According to DFT (r2SCAN), hydrogen interstitial (H_i) in a-InGaZnO4 quenched at a rate of 270 K/ps (one H–Zn bond (1.67 Å) and one H–In bond (1.84 Å), first O neighbour of H at 2.54 Å, defect in the -1 charge state) (remark: a learned potential made the glass; this method's wavenumbers just missed their lab check) has a highest H vibrational frequency in the harmonic approximation of 1696 cm^-1 and a Bader charge of H of -0.42 e.